DFT results

| formula | space group | theory | result | measured |
|---|---|---|---|---|
| C₆HN₂OS₄ | Fdd2 | r²SCAN+rVV10 | imaginary dielectric function ε2 (interband only) at 0.5 eV 0.76; imaginary dielectric function ε2 (interband only) at 0.75 eV 0.00; imaginary dielectric function ε2 (interband only) at 1 eV 0.00; imaginary dielectric function ε2 (interband only) at 1.25 eV 0.19; imaginary dielectric function ε2 (interband only) at 1.5 eV 4.4; imaginary dielectric function ε2 (interband only) at 2 eV 8.0 | - |
| V2Rh9Pt | P4/mmm | r2SCAN meta-GGA | density of states at the Fermi energy 0.84 per eV per atom | - |
| manganese dioxide | R3̄m | r²SCAN+U+rVV10 | enthalpy of formation -1.78 eV per atom | MnO2 (pyrolusite, β, P42/mnm): formation enthalpy -520.03 kJ/mol, or -1.7966 eV/atom |
| Zr2VGa2 | P4/mbm | r2SCAN meta-GGA | cell volume per atom 18.5 Å³/atom | - |
| Ca2Ga2Sn2O9 | Pbcn | r²SCAN shifted to the HSE06 gap | na(589 nm) 1.86; refractive index for 589 nm light polarised parallel to the b-axis 1.89; nc(589 nm) 1.87 | - |
| ZnInF5 | C2/c | r2SCAN meta-GGA | number of electrons in occupied 2p states per F atom 5.7; F 2p-band center vs. VBM (occupied states) -2.49 eV | - |
| HfPd₅ | C2/m | r2SCAN meta-GGA | density of states at the Fermi energy 0.35 per eV per atom | - |
| LiPaCl6 | C2/m | r²SCAN+rVV10 shifted to the HSE06 gap | optical absorption edge at 1 μm⁻¹ (direct transitions only) 4.38 eV; theoretical absorption onset relative to the band gap 0.29 eV; optical absorption edge at 10 μm⁻¹ (direct transitions only) 4.47 eV; direct absorption coefficient at 589 nm 0.00 per μm; limiting efficiency of a 0.5-micrometre-thick solar cell based on the direct absorption spectrum 0.0 % | - |